* ligand-exchange pathway from IrF6 + AlI3 to IrF5I + AlFI2 in the gas phase: ωB97X-D3(BJ) Ir–F interatomic distance for the bond that reacts in the first reactant 1.83 Å, BO_Mayer(Ir–F) of the reacting bond in reactant 1 0.96, Ir Hirshfeld charge (first reactant) 0.87 e, bond distance d(Al–I) (reactant 2, reacting bond) 2.43 Å, Mayer bond order of the reacting Al-I bond in the second reactant 1.29, charge on the aluminum centre in the second reactant by Hirshfeld partitioning 0.35 e
* gaseous IrFCl2⁻, doublet, anion of: dichlorofluoroiridium: ωB97X-D3(BJ) Ir–F distance 1.942 Å, minimum center–ligand bond length r(Ir–Cl) 2.246 Å, max. central atom-ligand distance d(Ir-Cl) 2.271 Å, ∠Cl–Ir–Cl 97 degrees, smallest chlorine–iridium–fluorine angle 92 degrees, widest Cl–Ir–F angle 170 degrees
* gaseous IrF(CO)2⁺, doublet, cation of: dicarbonylfluoroiridium: ωB97X-D3(BJ) Ir–F distance 1.865 Å, minimum center–ligand bond length r(Ir–C) 1.862 Å, max. central atom-ligand distance d(Ir-C) 1.935 Å, ∠C–Ir–C 86 degrees, smallest carbon–iridium–fluorine angle 113 degrees, widest C–Ir–F angle 161 degrees
* encounter complex for gas-phase conversion of IrF6 and BH3 into IrHF5 and BH2F by ligand exchange, quartet electronic state: ωB97X-D3(BJ) distance between the Ir and F atoms whose bond is broken in the reaction 2.12 Å, Mayer bond order (MBO) of the Ir–F bond cleaved during the reaction 0.27, distance between the B and H atoms whose bond is broken in the reaction 1.28 Å, Mayer bond order (MBO) of the B–H bond cleaved during the reaction 0.68, iridium–hydrogen distance for the bond that the reaction forms 3.20 Å, Mayer bond index of the Ir-H bond that the reaction creates 0.00